Simulation summary

Task: estimate the r2SCAN+U result for WReO4 [P21212].
Answer: calculated Eg 0.2 eV

Task: estimate the r2SCAN+rVV10 result for CaIn2Se2 [#166].
Answer: enthalpy of formation -1.1 eV per atom

Q: What does DFT (r2SCAN) give for MgBeGeB5 [#64]?
A: The enthalpy of formation is -0.1 eV per atom.

Task: estimate the DFT (r2SCAN) result for Si13As9 [#10].
Answer: modulus of elasticity in shear 18 GPa and E 41 GPa

Q: What does DFT (r2SCAN) give for Ni2O3 [R-3c]?
A: The calculated density is 6.17 g/cm^3, the crystal binding energy relative to isolated atoms is 4.63 eV per atom and the D(EF) is 0.32 per eV per atom.
Experiment gives Ni2O3 (phase not stated) a density of 4.83 g/cm³.

Q: What does DFT (r2SCAN) give for V5ReSi2 [#115]?
A: The modulus of elasticity in shear is 140 GPa and the E is 351 GPa.

Task: estimate the DFT (r2SCAN) result for ordered Sn0.5Ge0.5Se [#31].
Answer: DOS effective mass of electrons mde 0.79 m₀, DOS effective mass md* for holes 0.66 m₀, minimum energy separation to the next conduction band for states near the CBM 0.52 eV, electron effective mass in the lightest direction 0.11 m₀, electron effective mass in the heaviest direction 0.62 m₀ and magnitude of the exchange splitting of the conduction band edge 0.00 eV

Task: estimate the DFT (r2SCAN) result for Rh7Ag2In8 [I4/mmm].
Answer: calculated density 10.72 g/cm^3, energy above the convex hull of competing phases 31 meV per atom, crystal binding energy relative to isolated atoms 4.11 eV per atom and D(EF) 0.39 per eV per atom

Task: estimate the DFT (r2SCAN) result for LiSr6Mg23 [#225].
Answer: compression modulus 29 GPa

Q: What does DFT (r2SCAN) give for half-Heusler LiAlSi?
A: The calculated density is 1.99 g/cm^3, the energy above the convex hull of competing phases is -102 meV per atom and the crystal binding energy relative to isolated atoms is 3.53 eV per atom.

Q: What does DFT (r2SCAN) give for Zn2SnSiAs4 [#82]?
A: The net magnetic moment μ is 0.0 μB per atom.

Task: estimate the DFT (r2SCAN) result for YBiAl2O6 [R3].
Answer: ε_elec from r2SCAN 4.86

Q: What does DFT (r2SCAN) give for LiTlTe2 [#122] (temperature: 300)?
A: The phonon thermal conductivity along the c axis at 300 K from r2SCAN Boltzmann transport calculations is 2.36 W m-1 K-1.

Q: What does r2SCAN with independent particles and G0W0's gap, at long wavelengths give for dysprosium(III) sulfide [#167]?
A: The static birefringence Δn (IPA) is 0.031 and the long-wavelength refractive index (IPA) is 2.26.

Q: What does DFT (r2SCAN) give for CsAgCuTaTe4 [#28]?
A: The calculated density is 5.32 g/cm^3, the energy above the convex hull of competing phases is 20 meV per atom and the crystal binding energy relative to isolated atoms is 3.62 eV per atom.

Q: What does DFT (r2SCAN) give for aluminum molybdate [#148] (window: 700 1400)?
A: The position of the strongest Raman peak between 700 and 1400 cm⁻¹ is 1012 cm⁻¹, the Raman efficiency of the most intense line between 700 and 1400 cm⁻¹ is 172.0 10⁻⁹ per cm and steradian, the Raman efficiency summed over all non-longitudinal modes between 700 and 1400 cm⁻¹ is 302.4 10⁻⁹ per cm and steradian, the integrated intensity of the strongest Raman peak between 700 and 1400 cm⁻¹ relative to the whole spectrum is 29 % and the maximum phonon frequency ω_max at the Gamma point (no NAC) is 1044 cm⁻¹.